Simulation summary

[r2SCAN meta-GGA] Ba4SrInGa5 (space group P-6m2), Si substituting for Ga (3-fold site), 1 in 20: energy of substitution = 0.32 eV
[DFT (PBEsol)] Ti6Sn2O (space group P-3m1), (0001) surface, 9.4 Å film: density of states within about 0.2 eV of the Fermi energy = 1.328 states/eV per atom
[PET-MAD-S 1.6 (machine-learned potential)] RuLa₂Si (space group R3m, no. 160): min. optical phonon freq. at Γ (imag. as negative) = 62.10 cm⁻¹
[BEEF-vdW] La6NSe3S2 (space group C2/m), (010) surface, 12.3 Å film: density of states within about 0.2 eV of the Fermi energy = 0.669 states/eV per atom
[DFT (PBEsol)] Sr₂Ba₅(112̄0) (space group R3̄m, no. 166), t_film = 6.8 Å: work function φ = 2.47 eV
[r²SCAN+rVV10] MoNb₂CN₂ (space group P3m1, no. 156), neutral N on the C site (NC), 24-atom cell, chemical potentials of the pure elements: formation energy E_f = -1.24 eV
[DFT (PBEsol)] EuC₂(100) (space group I4/mmm, no. 139), t_film = 9.5 Å: specific surface energy = 1.13 J/m2
[DFT (PBEsol)] SrRu2GeAs (space group I4mm) (remark: without LO-TO splitting): top zone-centre optical mode = 281 cm⁻¹
[r2SCAN meta-GGA] WMoCr (space group P3m1), (11-20) surface, 4.3 Å film: mean distance to the closest neighbouring atom = 2.439 Å, film thickness measured between the outermost atomic centers = 2.195 Å, smallest interatomic separation = 2.397 Å
[DFT (PBEsol)] CuCo₂Ru₃(010) (space group Amm2, no. 38), t_film = 6.6 Å: net magnetic moment μ = 0.54 μB per atom
[r2SCAN meta-GGA] V₂UO₆ (space group P3̄1m, no. 162), Ga-on-vanadium substitution (Ga_V), 1 out of 6 (remark: doubtful): density of states within about 0.4 eV of the Fermi energy = 0.328 states/eV per atom, spin polarization P close to the Fermi level = 99.93 %
[rev-vdW-DF2] HfSe₂ (space group R3̄m, no. 166): C44 = 3.78 GPa, polycrystalline Poisson's ratio ν (Hill average) = 0.283
[DFT (PBEsol)] Mo₂W₂Nb₃ (space group R3̄m, no. 166): min. optical phonon freq. at Γ (imag. as negative) = 138.3 cm⁻¹
[DFT-LDA] Au3Zn (space group P-6m2), (11-20) surface, 4.4 Å film (remark: doubtful: it includes the strain energy of another functional's geometry): specific surface energy = 1.73 J/m2
[HSE06 hybrid DFT] ordered Cd₀.₅Hg₀.₅S (space group I4̄2d, no. 122): a = 5.900 Å, c-axis length = 11.82 Å, crystal density = 6.086 g cm⁻³, mean distance to the closest neighbouring atom = 2.553 Å, smallest interatomic separation = 2.548 Å
[DFT (PBEsol)] In₅IrCe (space group P4/mmm, no. 123), Mn-on-Ir substitution (MnIr), 1 out of 4: energy of substitution = 1.52 eV
[PBEsol+DMFT] Rh₄FeMg₂Ge (space group P4/mmm, no. 123), neutral Rh on the Mg site (RhMg) (site 2 of 2), supercell size: 32 atoms: largest local d moment surviving at long times in the paramagnet = 3.049 μ_B, maximum short-time (τ = 0) d-shell moment = 3.164 μ_B
[PBEsol+DMFT] Rh₃Ta, (111) slab, with a thickness of about 11 Å: largest local d moment surviving at long times in the paramagnet = 0.097 μ_B, maximum short-time (τ = 0) d-shell moment = 1.267 μ_B, mass enhancement m*/m = 1.135
[vdW-DF2] ZnRuSrP(101) (space group P4/nmm, no. 129), t_film = 11.1 Å: density of states within about 0.2 eV of the Fermi energy = 0.512 states/eV per atom
[r²SCAN+SOC] Al₂Mo₃C (space group P4₁32, no. 213): density of states within about 0.4 eV of the Fermi energy = 0.627 states/eV per atom
[DFT (PBEsol)] Ru₂SmSi₂ (space group I4/mmm, no. 139): density of states within about 0.2 eV of the Fermi energy = 2.482 states/eV per atom, spin polarization P close to the Fermi level = 77.46 %, maximum atom-resolved spin moment = 5.343 μ_B
[r2SCAN meta-GGA] Sn₂CaK₂S₄(100) (space group C2/m, no. 12), t_film = 19.5 Å: ionization potential = 4.26 eV
[r2SCAN meta-GGA] Mg5MnPt6 (space group Immm), (001) surface, 12.4 Å film: specific surface energy = 1.57 J/m2
[r2SCAN meta-GGA] Ca₉Te₂SeC₉ (space group P6̄2m, no. 189): crystal density = 3.157 g cm⁻³, mean distance to the closest neighbouring atom = 2.142 Å, a = 7.180 Å, c-axis length = 9.461 Å, mean separation ⟨d⟩ between selenium and its 6 closest neighbors = 2.994 Å, mean separation ⟨d⟩ between tellurium and its 6 closest neighbors = 3.103 Å
[PET-OMat-S (machine-learned potential)] HfVO4 (space group Pmc21): volume per atom = 18.6 Å^3/atom
[MACE-MPA-0 (machine-learned potential)] Al₈Fe₄Ca (space group I4/mmm, no. 139), neutral vacancy on the Fe sublattice (VFe), 26-atom cell, chemical potentials of the pure elements: formation energy E_f = 1.67 eV
[HSE06 hybrid DFT] Na₄Ag₂SbBi (space group Amm2, no. 38), neutral Bi on the Na site (BiNa) (site 2 of 2), supercell size: 32 atoms: calculated largest eigenvalue gap in the neighborhood of the Fermi level = 0.548 eV, calculated gap between the highest occupied and lowest unoccupied levels = 0.548 eV
[HSE06 hybrid DFT] RuWTi₂ (space group P4/mmm, no. 123): density of states within about 0.2 eV of the Fermi energy = 0.645 states/eV per atom, mean Fermi speed = 6.001 10⁵ m/s
[r²SCAN+SOC] Ga₂PdSrSi (space group C2, no. 5): density of states within about 0.4 eV of the Fermi energy = 0.314 states/eV per atom
[r2SCAN meta-GGA] BiSc₅Se₄(100) (space group Immm, no. 71), t_film = 7.8 Å: density of states within about 0.2 eV of the Fermi energy = 0.558 states/eV per atom
[HSE06 hybrid DFT] zinc-blende GaN (space group F4̄3m, no. 216), Zr-on-Ga substitution (ZrGa), 1 out of 16: calculated gap between the highest occupied and lowest unoccupied levels = 0.000 eV
[HSE06 hybrid DFT] Al₁₂Mn (space group Im3̄, no. 204), Pb-on-Al substitution (PbAl), 1 out of 24 (remark: doubtful: it includes the strain energy of another functional's geometry): energy of substitution = 1.58 eV